DFT results

interstitial hydrogen near the SiO2/Si(110) heterointerface, d = 7.7 Å into Si from interface 1, 2-fold Si coordination for q = +1, 1-fold for q = -1 | hybrid DFT (HSE06) (remark: one site in one model; a metastable level; this method missed its lab check) | +1/0 trap level above the silicon valence band edge: 0.96 eV | CTL (+1/0) depth below the Si CBM: 0.16 eV | trap energy ET − EV for the +1/0 transition, with respect to the a-SiO2 valence band: 4.52 eV | E_CBM(a-SiO2) − ε(+1/0): 2.96 eV | 0/-1 trap level above the silicon valence band edge: 0.61 eV | CTL (0/-1) depth below the Si CBM: 0.52 eV
Si dangling bond (backed by three Si) near the interface of HfO2/SiO2 on Si(001) (model 2), 0.6 Å deep in Si, interface 4, bottom Si(001)/SiO2 interface | HISS (remark: one site in one model; the same calculation in HSE06 failed its lab check) | 0/-1 trap level above the silicon valence band edge: 1.17 eV
interstitial hydrogen near the Si4O5N2/Si(001) heterointerface, d = 5.5 Å into Si from interface 1, 2-fold Si coordination for q = +1, 1-fold for q = -1 | TASK (remark: one site in one model; a metastable level in HSE06; its depth differs with its charge; the same calculation in HSE06 missed its lab check) | 0/-1 trap level above the silicon valence band edge: 0.66 eV
nitrogen vacancy near the interface of silicon (001) with Si3N4, d = 0.3 Å from interface 1 into a-Si3N4, local coordination 3 × Si | DFT (r2SCAN) (remark: one site in one model; one charge is only metastable; a nearby site is lower; a lower state of another sort isn't counted; the carrier is trapped on other atoms nearby; the defect moves or rebonds away from this site; not converged with the cell's size; the same calculation in HSE06 missed its lab check) | +1/0 trap level above the silicon valence band edge: -0.28 eV